{"formula": "tetragonal ScHf2Zr4Ti", "sg": "P4/mmm", "case": "neutral native Ti interstitial, supercell size: 32 atoms, reference: pure elements", "xc": "DFT (PBEsol)", "energy of formation [eV]": 2.01}